First-principles data

Q: What does HSE give for Ga on Ge's site next to Si on Ge's site in rutile GeO2 (P42/mnm) (in its lowest form at each charge) (remark: not checked against measurements)?
A: The (0/-) thermodynamic transition level above the valence band edge is 0.34 eV, the rate of change with pressure of E$_T$ − E$_V$ for the (0/-1) level is -6 meV/GPa and the pressure coefficient of the energy separation from the (0/-1) level up to the CBM is 58 meV/GPa.

Task: estimate the LAK on r2SCAN geometries result for an H atom (of a hydroxyl; nearest O at 0.970 and 2.19 Å; its O has Ga at 1.93 Å (which has 5 O), Ga at 1.94 Å (4 O)) at interstitial H (charge +1; as a hydroxyl; nearest metals Ga at 2.5 Å, Ga at 2.5 Å, Zn at 2.9 Å, In at 3.0 Å and In at 3.9 Å) in amorphous In-Ga-Zn-O (In:Ga:Zn = 1:2:1) (remark: such values missed their lab check, which had only other elements; a learned potential made the glass).
Answer: ²H C_Q 0.283 MHz and η$_Q$ 0.09

Task: estimate the TASK on r2SCAN geometries result for heavily doped InSb (F-43m) with 6.25% substitution of In by Si ([Si] = 9.0×10²⁰ cm⁻³) (periodic array of neutral dopants, at the undoped r2SCAN+rVV10 lattice, no spin-orbit coupling) (remark: not checked against measurements).
Answer: cell volume times rms matrix element of the dopant potential between conduction states separated by 0.96 Å⁻¹ and lying 0.72 eV from the band edge 67 eV Å³

Q: What does rev-vdW-DF2 give for O* on Rh(211) with 7.5 pre-adsorbed C* per nm² (1.07 nm² cell) (remark: the surface itself rearranges; the search may have missed a lower arrangement of the layer; may include a further rebuilding of the surface)?
A: The shortest O–Rh bond length between adsorbate and surface is 1.98 angstrom.

Q: What does HSE give for an O vacancy with added H and Cl near the interface of Si4O5N2 on Si(001) (0.3 Å into the amorphous Si4O5N2 from interface 1) (remark: one site in one model)?
A: The total spin magnetic moment (q = +1) is 1 μ_B and the largest atomic Hirshfeld spin population, on Si, charge state +1 is 0.56 μ_B.

Q: What does PBEsol ΔSCF on r2SCAN+rVV10 geometries give for a surface Zn atom (bonded to 3 O, and to O of the adsorbate; 1.3 Å below the adsorbate-free surface's top heavy atom; one of 2 alike) beside intact adsorbed CO2 on hydroxyl-terminated wurtzite ZnO(0001) with bridging OH at a surface density of 5.6 nm⁻² (coverage 0.92 per nm²) (remark: the slab has an unscreened polarization field; the slab's own field lowers the top's lines by roughly 0.2 eV against the substrate's; a bond of the surface opens)?
A: The Zn 2p3/2 binding energy shift relative to the substrate peak is 0.09 eV.

Q: What does rev-vdW-DF2 give for the HCOOH adsorbate on the Ir(111) slab with a pre-existing adlayer of 1.9 Cp rings/nm² (1.61 nm² cell) (remark: this method missed its lab check on clean surfaces; the layer has a lower arrangement that the search missed)?
A: The energy of adsorption (negative = exothermic) is -0.60 eV.

Q: What does RPBE//r2SCAN+rVV10 give for the etch step (*O)SiF3 + FNO(g) → *ONO + SiF4(g) (FNO breaking the last Si-O back bond; once the site has reacted with 2 HF) on α-cristobalite SiO2(101) with 4.9 single silanols per nm² (1.63 nm² cell) (remark: r2SCAN+rVV10 missed its lab check on barriers; a lower path may exist; the saddle may be that of another motion)?
A: The activation energy from the adsorbed state is 0.97 eV, the transition-state energy minus the sum of the isolated reactant energies is 0.89 eV and the reverse barrier from the adsorbed products is 0.77 eV.

Q: What does transition-state theory on r2SCAN+rVV10 with RPBE's prefactor give for a single Mg atom adsorbed at a close-packed step of Ni(100) (remark: this method missed its lab check on barriers)?
A: The single-path rate of terrace migration by hopping at 25 °C is 8e+06 s⁻¹, the single-path rate of terrace migration by hopping at 100 °C is 1.1e+08 s⁻¹, the single-path rate of terrace migration by hopping at 250 °C is 2.3e+09 s⁻¹ and the single-path rate of terrace migration by hopping at 400 °C is 1.3e+10 s⁻¹.

Q: What does r2SCAN+rVV10 give for one adsorbed Co atom on a (111)-oriented Au substrate compressed by 3% along both in-plane directions (remark: not checked against measurements)?
A: The E$_a$ for hopping along the fast-diffusion direction is 0.037 eV.

Task: estimate the LAK on r2SCAN geometries result for a Ga atom (bonded to 4 O; 3.68 Å from the defect) at an O vacancy with one H 2.5 Å away (charge -1; as H on metal; the missing O was bonded to 2 In, 1 Ga and 1 Zn; the metals nearest to the vacant site are In at 1.8 Å, In at 1.9 Å, Ga at 2.3 Å, Zn at 2.5 Å and Zn at 3.7 Å) in amorphous In-Ga-Zn-O (In:Ga:Zn = 1:3:2) (remark: such values missed their lab check; a learned potential made the glass; metals trap two of the electrons, and in HSE06 such forms are almost never as stable as charge +1).
Answer: ⁷¹Ga QCC (C_Q) 17.2 MHz

Task: estimate the r2SCAN+rVV10 result for the reaction Ta-N-H* + Ti(NMe2)4 → Ta-N-Ti(NMe2)3* + HNMe2 (next cycle's ligand exchange; following N-H* + TaCl5 → N-TaCl4* + HCl and then N-TaCl4* + NH3 → N-TaCl3(NH2)* + HCl and then N-TaCl3(NH2)* + NH3 → N-TaCl2(NH2)2* + HCl and then N-TaCl2(NH2)2* + NH3 → N-TaCl(NH2)3* + HCl and then N-TaCl(NH2)3* + NH3 → N-Ta(NH2)4* + HCl; the grafted Ta is bonded to one NH of the surface) on β-Si$_3$N$_4$(0001) with respective NH$_2$ and NH surface densities of 6.0 and 6.0 nm⁻² (1.50 nm² cell) (remark: other bonds change too).
Answer: zero-point correction to the activation barrier (from the start of the path) -0.10 eV, zero-point vibrational energy (ZPVE) correction to the transition state energy with respect to the isolated reactants -0.10 eV and zero-point vibrational energy (ZPVE) correction to the energy of reaction, from separated reactants to separated products -0.01 eV

Q: What does HSE06 + one-dimensional multiphonon theory give for rhodium incorporated on the indium sublattice in zinc-blende indium phosphide (net spin 2 μB at charge 0 and 3 μB at charge -1) (remark: the spin is unsure; such values missed their lab check badly, and real capture can be far faster)?
A: The electron capture cross-section σ$_n$ at room temperature via direct multiphonon emission, defect charge q = 0 before capture is 4e-19 cm², the electron capture cross-section σ$_n$ at 150 K via direct multiphonon emission, defect charge q = 0 before capture is 3.3e-20 cm², the electron capture cross-section σ$_n$ at 450 K via direct multiphonon emission, defect charge q = 0 before capture is 1.4e-18 cm², the nonradiative electron capture coefficient at room temperature, direct multiphonon emission, for a center initially in charge state 0 is 1.6e-11 cm³/s and the E$_a$ of the electron capture cross section around 300 K, defect initially in charge state 0 is 0.09 eV.

Q: What does rev-vdW-DF2//r2SCAN+rVV10 give for the ligand transfer F* + SiCl2(CH3)2 → Cl* + SiFCl(CH3)2, which hands Cl to a top Hf atom (originally bonded to 6 F) on HfF$_4$ ($\bar{1}$11) (1.78 nm² cell) (remark: not checked against measurements)?
A: The ΔE$_{ads}$ before reaction (negative if bound) is -0.39 eV, the energy change of reaction, separated reactants to products after desorption is -0.20 eV, the energy of the adsorbed products relative to the separated reactants, before desorption is -0.27 eV and the reaction energy of the product desorption step is 0.07 eV.

Q: What does DD-r2SCAN give for lithium incorporated on the magnesium sublattice adjacent to gallium incorporated on the magnesium sublattice in periclase (magnesium oxide) (in its lowest form at each charge) (remark: not checked against measurements)?
A: The (+/0) thermodynamic transition level above the valence band edge is 1.06 eV, the rate of change with pressure of E$_T$ − E$_V$ for the (+1/0) level is -11 meV/GPa and the pressure coefficient of the energy separation from the (+1/0) level up to the CBM is 76 meV/GPa.

Task: estimate the HSE result for scandium incorporated on the zirconium sublattice adjacent to niobium incorporated on the zirconium sublattice in m-zirconia (in its lowest form at each charge) (remark: the supercell may bias an open shell's anisotropy; not checked against measurements).
Answer: lowest eigenvalue of the elastic dipole tensor in charge state -1, with the Fermi level at the VBM (positive for lattice expansion) -5.5 eV, P$_2$ (principal elastic dipole components ordered P$_1$ ≤ P$_2$ ≤ P$_3$, positive = expansive), q = -1, E$_F$ = E$_{VBM}$ -4.4 eV and maximum principal elastic dipole, charge -1, E$_F$ − E$_{VBM}$ = 0 (positive for expansion) -0.2 eV

Q: What does transition-state theory on HSE06-D3(BJ)//r2SCAN+rVV10 give for the reaction O-H* + AlMe2Cl → O-AlMeCl* + CH4 (first ligand exchange) on non-crystalline HfO$_2$ bearing 6.7 surface OH groups per nm² (1.19 nm² cell) (remark: r2SCAN+rVV10 missed its lab check on barriers; one patch of a glass that a learned potential made; other bonds change too)?
A: The log10 k for the surface reaction of the adsorbed reactant (k in s⁻¹, 100 °C) is 4.1, the log10 k for the surface reaction of the adsorbed reactant (k in s⁻¹, 200 °C) is 5.9, the log10 k for the surface reaction of the adsorbed reactant (k in s⁻¹, 300 °C) is 7.1 and the log10 k for the surface reaction of the adsorbed reactant (k in s⁻¹, 400 °C) is 7.9.

Q: What does ωB97M-V/SMD//B3LYP-D4 give for the aqueous cleavage of the Al-O bond of Al(OH)2(H2O)-OSi(OH)3 (a cluster model of a silicate of Al) by oxalic acid (3 further explicit waters, etchant at 1 mol/L, a path on which the metal first binds the new group) (remark: this method missed its lab check; includes the metal's uptake of water; the metal may hold too few waters; forms with a further bridge, which can be much lower, were left out)?
A: The TS1 electronic energy relative to the free reactants (Al-O bond forms) is -84.1 kJ mol⁻¹.

Q: What does rev-vdW-DF2 give for the band of the Ti-Cl stretch of Cl bonded to Ti (mixed with the Ti-O stretch of OH bonded to Ga and Ti; the higher in wavenumber of 2 such; one mode per cell) at the reacting site after the step O-H* + TiCl4 → O-TiCl3* + HCl on amorphous InGaZnO4 with 6.9 OH per nm² (1.2 nm² cell) (remark: not checked against measurements; one small patch, and a learned potential made the glass; the product may have lower forms)?
A: The infrared band strength per cell for out-of-plane polarisation is 10 km/mol.

Q: What does PBEsol on HSE06 geometries give for vanadium (V, which isn't a vacancy) on Si's site in 3C-SiC (F-43m) (3C polytype, charge -1, spin 1, about Td symmetry, nucleus: V with 4 C at 2.02 Å, part of the defect and with the most spin) (remark: transition-metal guests' couplings missed their lab check; not a gapped ground state in this method; the orbital term is left out, and may be large)?
A: The isotropic hyperfine constant a$_{iso}$ of vanadium-51 is -33.6 MHz and the vanadium-51 axial hyperfine parameter b (with A∥ = a + 2b) is 0.00 MHz.

Q: What does HISS give for V_O with added F near the a-La$_2$O$_3$/a-SiO$_2$ interface (0.5 Å into the amorphous La2O3 from interface 1) (remark: one site in one model; shallow levels aren't counted; includes a wider rearrangement of the stack)?
A: The stable charge state at the VBM of amorphous La$_2$O$_3$ is 1 e and the charge state of lowest formation energy at the conduction band minimum of amorphous La$_2$O$_3$ is -1 e.

Q: What does GGA-PBEsol give for magnesium- and silicon-codoped wurtzite AlN, with 16.7% and 16.7% of cation sites occupied, respectively ((0001) film at +1% biaxial strain, one quasi-random Al32Mg8Si8N48 cell, uniform polarization reversal through the layered hexagonal structure) (remark: the same calculation in r2SCAN+rVV10 missed its lab check; real films switch at far lower fields)?
A: The E$_c$,int from the path's maximum slope, forward direction is 31.9 MV/cm and the backward intrinsic coercive field (maximum-slope estimate from the switching path) is 32.0 MV/cm.

Q: What does r2SCAN + T-matrix and Boltzmann transport give for iron incorporated on the aluminum sublattice in zinc-blende aluminum phosphide (F$\bar{4}$3m) (neutral, 5 unpaired electrons, 1e20 defects/cm³) (remark: this method missed its lab check; leaves out scattering by the defect's spin or reorientation)?
A: The κ$_{ph}$ at T = 200 K is 95.3 W m⁻¹ K⁻¹, the κ$_{ph}$ at T = 400 K is 49.4 W m⁻¹ K⁻¹ and the κ$_{ph}$ at T = 600 K is 33.6 W m⁻¹ K⁻¹.

Q: What does r²SCAN give for an In atom (bonded to 5 O; 3.46 Å from the defect) at interstitial H (charge -1; as H on metal; nearest metals Ga at 1.6 Å, Zn at 2.7 Å, Ga at 3.1 Å, Ga at 3.2 Å and Zn at 3.3 Å) in amorphous In-Ga-Zn-O (In:Ga:Zn = 1:4:1) (remark: such values missed their lab check, which had only other elements; a learned potential made the glass; usually not the lowest form at this charge)?
A: The ¹¹⁵In C_Q is -253 MHz and the η$_Q$ is 0.86.